Calculated properties

When CrPd5As in P4/mmm is calculated with r2SCAN, the formation energy is -0.30 eV/atom.
When AlMg6Li2 in C2/m is calculated with r2SCAN, the formation energy is -0.03 eV/atom.
When GaSc3 in P6_3/mmc is calculated with r2SCAN, the formation energy is -0.38 eV/atom.
When Zn15MgSi8O40 in P1 is calculated with r2SCAN, the formation energy is -1.91 eV/atom.